Calculated properties

DFT (r2SCAN) run on a-InGaZnO4 model prepared by cooling at 270 K/ps, O atom (bonded to 2 In and 1 Ga; 2.52 Å from the defect) at an O vacancy holding one H (charge +1; as H on metal; the missing O was bonded to 2 In and 2 Ga; nearest metals Ga at 1.8 Å, In at 2.1 Å, Ga at 2.3 Å, In at 2.5 Å and In at 3.6 Å) (remark: not checked against measurements; a learned potential made the glass; without the cell's charged background, about 0.2 eV higher per unit of positive charge; with the core hole its sign may differ) finished: initial-state ΔBE(O 1s) vs. the O mean in the defect-free film = -0.20 eV, O 1s binding energy shift without final-state effects, relative to the same atom in the absence of the defect = 0.15 eV